DFT results

At the BEEF-vdW level, tetragonal TaNi3 (biaxial ε∥ = -2.4%, (001) plane) (remark: without LO-TO splitting) shows an ω_max(Γ) of 265 cm⁻¹.